P substituting for Se in PbSe2 (space group I4/mcm) (1 in 16) was studied in r²SCAN, where its cell length a equals 6.437 Å, its cell length c equals 7.846 Å, its mean dopant–nearest-neighbour distance equals 2.266 Å and its change in cell volume per atom equals -0.708 %. Within LAK, BaSrFe4Se8 (space group P4/m) (remark: not the ground state) is found to have a mean density of states in a window of roughly ±0.4 eV centred on EF of 0.551 states/eV per atom, a spin polarisation in the vicinity of the Fermi level of 36.25 % and a maximum local spin moment of 2.891 Bohr magnetons. Within PET-OMat-S (machine-learned potential), MgCoAs (magnesium cobalt arsenide) (space group Pnma) is found to have a lowest q = 0 optical phonon frequency ν_opt (minus sign if imaginary) of 85.48 cm⁻¹. Within SevenNet-0 (machine-learned potential), WVO4 (space group Pmn21) (remark: doubtful: it relaxed to a cell whose proportions differ from the given one's by over 8%) is found to have a volume of 12 Å^3/atom.